DFT results

Formula & System & Method & Remark & Initial-state ΔBE(Ga 1s) vs. the Ga mean in the defect-free film [eV] & Defect-induced initial-state shift in the Ga 1s binding energy of the same atom [eV] \\
\hline
amorphous Ga2O3 & Ga atom (bonded to 4 O; 3.18 Å from the defect) at interstitial H (charge -1; as a hydroxyl; nearest metals Ga at 2.4 Å, Ga at 2.5 Å, Ga at 2.7 Å, Ga at 2.9 Å and Ga at 3.2 Å) & r²SCAN & not checked against measurements; a learned potential made the glass; metals trap two of the electrons; includes a lasting rearrangement of the glass; without the cell's charged background, about 0.2 eV higher per unit of positive charge; with the core hole its sign may differ & -0.04 & -0.52 \\